Computed values

[HSE06 hybrid DFT] ordered Hf0.5Zr0.25Ti0.25O2 in No. 82, neutral Hf-on-Ti antisite, 48-atom cell: theoretical width of the largest electronic gap close to EF = 5.146 eV, theoretical ε(lowest unoccupied) − ε(highest occupied) = 5.146 eV
[r2SCAN meta-GGA] Mg3PAs in No. 6, Sb dopant on a Mg site (site 1 of 3), 1 in 18 (remark: doubtful: it includes the strain energy of another functional's geometry): energy of substitution = 3.69 eV
[PBE+D3(BJ)] ZnSiN2 in No. 160, neutral vacant Si site, 28-atom cell, from the pure elements: ΔEf = 5.37 eV
[WC] cubic Ag2O (111) in No. 224, 8.2 Å film: ionisation energy = 5.11 eV
[r2SCAN meta-GGA] TaPtSe4 in No. 164, P dopant on a Se site (next to 3 Pt), 1 in 16: DOS within ~0.4 eV of EF = 0.411 states/eV per atom
[r2SCAN meta-GGA] IrCu (110) in No. 123, 15.0 Å film: DOS within ~0.2 eV of EF = 1.515 states/eV per atom
[r2SCAN+D3(BJ)] BiSbSeTe2 in P21/m, sheet, 1 layer: ionisation energy = 5.30 eV
[DFT (PBEsol)] ordered In0.2Ga0.2Al0.6As in No. 8: theoretical density = 4.460 g cm⁻³, avg. NN distance rNN = 2.470 angstrom, unit-cell edge length a = 21.14 angstrom, cell length b = 4.071 angstrom, unit cell dimension c = 5.756 angstrom, conventional-cell β = 105.8 deg